Simulation summary

Calculations on copper at the Σ5 (310)[001] symmetric tilt grain boundary in fcc iridium (one solute per 0.94 nm² of boundary area) with GGA-PBEsol (remark: the same calculation in r2SCAN missed its lab check) yield a segregation energy at the preferred site with respect to the substitutional position in bulk Ir (negative = exothermic) of -0.23 eV.

With a mean-field microkinetic model on optB88-vdW//rev-vdW-DF2 (worse than guessing on published processes), we obtain for TaF5/SiH2I2 thermal ALD of TaSi2 (TaF5 dosed first) on Si-terminated TaSi2(10-12) (doses: 10 Pa for 2 s then 100 Pa for 10 s, with 5 s purges) (remark: this model missed its lab check; some by-products' volatility is assumed; a dose's limit may be the assumed depth at some temperatures) an ALD window start temperature (temperature scan 50 to 400 °C) of 150 °C and a high-temperature end of the ALD window for a scan from 50 to 400 °C of 400 °C.